At the r2SCAN+rVV10 level, monoclinic (P21/c) ZrO2 (clamped to the polar phase's (111) plane at +2% biaxial strain, in its own lowest orientation) shows an effective coordination number (ECN) of Zr of 6.7, a mean bond distance of Zr to its bonded neighbours of 2.141 Å, an effective coordination number (ECN) of O of 3.4 and a mean bond distance of O to its bonded neighbours of 2.138 Å.